Computed values

r2SCAN run on K3F2Br in Immm, Te substituting for Br, 1 in 5 (remark: doubtful: two programs disagree under PBEsol) finished: largest local magnetic moment (spin contribution) = 0.748 μ_B
HSE06 run on perovskite NaCoF3, (100) surface, 8.4 Å film (remark: not the ground state) finished: surface energy per unit area = 0.53 J m⁻²
r2SCAN run on cubic LaYAgCu in F-43m finished: formation energy = -0.20 eV atom⁻¹
HISS run on CaLa2Ir, slab cut parallel to the (11-20) plane, about 8 Å thick (on the ordered crystal's own axes) finished: density of states within about 0.2 eV of the Fermi energy = 0.860 states/eV per atom